a-InGaZnO4 (low density, 4.75 g/cc), O atom (neighbours Ga at 1.91 Å (which has 3 O), Zn at 2.09 Å (3 O), In at 2.17 Å (5 O), In at 2.44 Å (6 O); 2.62 Å from the defect) at an O vacancy holding one H (charge 0; as H on metal; the missing O was bonded to 2 Ga and 1 Zn; nearest metals Zn at 1.7 Å, Ga at 1.7 Å, Ga at 2.7 Å, Ga at 3.6 Å and In at 3.8 Å) | LAK on r²SCAN geometries (remark: not checked against measurements; a learned potential made the glass; it may ionize in a larger cell; this form is never the stable one in HSE06) | isotropic component of the ¹⁷O hyperfine tensor -88.0 MHz | smallest-magnitude principal component of the oxygen-17 hyperfine interaction -76.0 MHz | ¹⁷O hyperfine principal value (intermediate in magnitude) -77.0 MHz | largest-magnitude ¹⁷O A-tensor principal component -110 MHz